Simulation summary

Calculations on rhombohedral scandium carbide Sc5C [#166] with DFT-r2SCAN (remark: without LO-TO splitting) yield a highest zone-center phonon of 497 cm-1. Calculations on orthorhombic tantalum titanium molybdenum phosphide TaTiMo2P4 [#38] with PET-OMat-S (machine-learned potential) (remark: without LO-TO splitting) yield a highest zone-center phonon of 408 cm-1.